{"compound": "MoO(PhEt) adsorbed on Mo(321) precovered with 13.2 O per nm²", "system": "1.67 nm² cell, PhEt: ethylbenzene", "method": "rev-vdW-DF2", "remark": "the layer has a lower arrangement that the search missed", "shortest bond between an Mo atom of the adsorbate and an Mo atom of the surface [Å]": 2.52, "shortest O–Mo bond length between adsorbate and surface [Å]": 2.10, "longest C-C bond length in the adsorbate [Å]": 1.53, "longest intra-adsorbate Mo-C bond length [Å]": 2.44, "d(Mo–O) in the adsorbate [Å]": 2.13}